Simulation summary

At the r²SCAN level, B6Bi (R-3m, rhombohedral) shows a direction-averaged hole mass m_h (harmonic mean) of 0.454 m₀.
According to BLYP+D3, K2MgGeS4 (I-42m, tetragonal) (remark: doubtful) has a direction-averaged hole mass m_h (harmonic mean) of 1.593 m₀.
According to r²SCAN+D3(BJ), Lu2SeO5 (Aem2, orthorhombic) has a direction-averaged hole mass m_h (harmonic mean) of 1.936 m₀.
According to r²SCAN-L, CaCdPH (P63mc, hexagonal) (-1% biaxial strain in the (0001) plane) has a direction-averaged hole mass m_h (harmonic mean) of 0.579 m₀, an energy difference ΔE with respect to the unstrained lattice of 1.161 meV atom⁻¹ and an average of the two in-plane principal stresses (tension taken as positive) of -1.137 GPa.
According to LAK, BiSeI (bismuth selenoiodide) (P21/m, monoclinic) (+1% biaxial strain in the (100) plane, other dimensions held) has a direction-averaged hole mass m_h (harmonic mean) of 2.361 m₀.
At the LDA level, Ga2SSeTe (Pm, monoclinic) (remark: doubtful) shows a direction-averaged hole mass m_h (harmonic mean) of 0.584 m₀.
According to vdW-DF2, C6H6GaIO2 (P-1, triclinic) (remark: doubtful) has a direction-averaged hole mass m_h (harmonic mean) of 3.044 m₀.
According to WC, Al2SnS (I-42d, tetragonal) has a direction-averaged hole mass m_h (harmonic mean) of 0.986 m₀.
According to HSE06, parawollastonite-type cadmium metasilicate (+2% uniaxial strain along [010]) (remark: doubtful) has a direction-averaged hole mass m_h (harmonic mean) of 2.959 m₀.
According to MS-PBEl, Pb2MgMoO6 (C2/m, monoclinic) (remark: doubtful) has a direction-averaged hole mass m_h (harmonic mean) of 0.640 m₀.
At the r²SCAN+D3(BJ) level, LaH2Br (R-3m, rhombohedral) shows a direction-averaged hole mass m_h (harmonic mean) of 0.564 m₀.
According to r²SCAN, Pb3Cd2S5 (I4/mmm) (+0.75% biaxial strain in the (100) plane) has a direction-averaged hole mass m_h (harmonic mean) of 0.260 m₀, an energy difference ΔE with respect to the unstrained lattice of 0.955 meV atom⁻¹ and an average of the two in-plane principal stresses (tension taken as positive) of 0.822 GPa.
At the SG4 level, MgCd3SeTe3 (R3m, rhombohedral) shows a direction-averaged hole mass m_h (harmonic mean) of 0.206 m₀.
At the MS0 level, CuNCO (Cmcm, orthorhombic) shows a direction-averaged hole mass m_h (harmonic mean) of 1.118 m₀.
At the r²SCAN level, pre-perovskite lead titanate shows a direction-averaged hole mass m_h (harmonic mean) of 1.108 m₀.
At the r²SCAN level, Sr6AsP2At3 (C2/m, monoclinic) (+1% uniaxial strain along [100]) (remark: doubtful) shows a direction-averaged hole mass m_h (harmonic mean) of 0.835 m₀.
According to r²SCAN, Cd4Zn4Se7Te (Pmm2, orthorhombic) (remark: doubtful) has a direction-averaged hole mass m_h (harmonic mean) of 0.264 m₀.
At the r²SCAN level, SbTaO4 (Cmc21, orthorhombic) shows a direction-averaged hole mass m_h (harmonic mean) of 2.121 m₀.
According to LDA, Cu4CdHgCl8 (Amm2, orthorhombic) has a direction-averaged hole mass m_h (harmonic mean) of 0.847 m₀.
At the GLLB-SC level, Ruddlesden-Popper Ba2ZrO4 (I4/mmm, tetragonal) (+3% shear strain between [001] and [100]) (remark: doubtful) shows a direction-averaged hole mass m_h (harmonic mean) of 1.768 m₀.
According to HSE06+D3, C7H4Cl2O (P21) (remark: doubtful) has a direction-averaged hole mass m_h (harmonic mean) of 2.780 m₀.
At the r²SCAN+D3(BJ) level, In5SbS9 (P31m, trigonal) shows a direction-averaged hole mass m_h (harmonic mean) of 1.686 m₀.
According to r²SCAN+rVV10, Ca2TiSnO6 (Fm-3m, cubic) (remark: doubtful) has a direction-averaged hole mass m_h (harmonic mean) of 1.106 m₀.
At the rSCAN level, SnZrO3 (P4mm, tetragonal) (+1% uniaxial strain along [110]) shows a direction-averaged hole mass m_h (harmonic mean) of 0.551 m₀.
At the r²SCAN-L level, SrPtH4 (Immm) (+3.38% shear strain between [001] and [100]) shows a direction-averaged hole mass m_h (harmonic mean) of 0.512 m₀, an energy difference ΔE with respect to the unstrained lattice of 0.530 meV atom⁻¹ and a shear stress of 0.406 GPa.
According to TASK, ZnLi2SiTe4 (I-42m, tetragonal) has a direction-averaged hole mass m_h (harmonic mean) of 0.878 m₀.
According to MGGAC, In4SeS3 (Cm, monoclinic) has a direction-averaged hole mass m_h (harmonic mean) of 0.403 m₀.
At the TASK level, TiSn3S6Se2 (R-3m, rhombohedral) shows a direction-averaged hole mass m_h (harmonic mean) of 0.855 m₀ and a median optical transition energy E_med of 5.162 eV.
At the GGA-PBEsol level, Ga2B3N5 (Cm, monoclinic) (+1.5% biaxial strain in the (010) plane) (remark: doubtful) shows a direction-averaged hole mass m_h (harmonic mean) of 0.660 m₀.
At the HSE06 level, Sr4ZnCdSn4O2S12 (P-4) (remark: doubtful) shows a direction-averaged hole mass m_h (harmonic mean) of 1.609 m₀.
At the r²SCAN level, Ba3MgFe2O9 (P-3m1, trigonal) (remark: doubtful) shows a direction-averaged hole mass m_h (harmonic mean) of 1.404 m₀.
At the HSE06 level, Cd4GeSiO8 (P2/m, monoclinic) (+2.4% biaxial strain in the (010) plane, other dimensions held) (remark: doubtful: two programs disagree under PBEsol) shows a direction-averaged hole mass m_h (harmonic mean) of 2.041 m₀.